## Zr2Al2O7 in non-crystalline form, reaction Al-O + NH3 → Al-NH2 + H-O of one molecule with one Al-O bond, at one 1.96 Å bond picked as typical, with the attacked Al bonded to 5 O, and the leaving O to 1 Al and 2 Zr at angles of 102° and 139° to the bond, in the product
r2SCAN+rVV10 results
remark: a learned potential made the glass; other bonds change too; the attacked bond doesn't fully break
distance of the departing oxygen atom from the attacked aluminum atom: 2.39 Å
Al···N separation of the attacked centre and the guest molecule's N: 1.91 Å
r(N_mol···H_transferred): 3.71 Å
separation between the departing oxygen and the hydrogen being transferred: 0.99 Å

## Al2O3 in non-crystalline form, reaction Al-O + CH3OH → Al-OCH3 + H-O of one molecule with one Al-O bond, at the saddle point for one 2.08 Å bond chosen for a low-lying saddle, Al under attack bound to 5 O, departing O bound to 3 Al at 88° and 125° from the bond
r2SCAN+rVV10 results
remark: a learned potential made the glass; other bonds change too; the attacked bond doesn't fully break; a higher saddle may lie on the way
distance of the departing oxygen atom from the attacked aluminum atom: 2.55 Å
Al···O separation of the attacked centre and the guest molecule's O: 2.02 Å
r(O_mol···H_transferred): 1.22 Å
separation between the departing oxygen and the hydrogen being transferred: 1.19 Å